a-La$_2$O$_3$/a-SiO$_2$ interface with a nearby oxygen vacancy, 2.4 Å into the amorphous La2O3 from interface 1, total charge 0, reaction: the O vacancy + H2 → 2 H on its cations | hybrid DFT (HSE06) (remark: one path at one site in one model; a lower spin state wasn't relaxed; not checked against measurements) | energy of the reaction-path end point relative to the neutral site and H$_2$ at infinite separation -1.48 eV